Calculated properties

When Si$_{2}$V$_{2}$Zr (space group I4/mmm) is calculated with MACE-MPA-0 (machine-learned potential), the ΔE$_{f}$ is -0.61 eV per atom.
We ran MACE-MPA-0 (machine-learned potential) on CdLi$_{2}$Pb$_{2}$Sn (space group R3m) and found that its ΔE$_{f}$ is -0.15 eV per atom.
When HfSi$_{4}$Zr$_{3}$ (space group Pm) is calculated with PET-MAD-S 1.6 (machine-learned potential), the ΔE$_{f}$ is -0.96 eV per atom.
We ran PBEsol on GeHf$_{2}$N$_{4}$ (space group Pm) and found that its ΔE$_{f}$ is -1.07 eV per atom.
When B$_{2}$FeNi (space group Amm2) is calculated with PBEsol (remark: doubtful: it includes the strain energy of another functional's geometry), the ΔE$_{f}$ is -0.39 eV per atom.
When GaN$_{3}$Sc$_{2}$ (space group P$\bar{3}$m1) is calculated with LDA (remark: doubtful: it includes the strain energy of another functional's geometry), the ΔE$_{f}$ is -1.89 eV per atom.
We ran PBE on AgCuLa (space group P$\bar{6}$m2) and found that its ΔE$_{f}$ is -0.24 eV per atom.
When LaRu2BiO6 (space group R32) is calculated with PBEsol, the ΔE$_{f}$ is -1.63 eV per atom.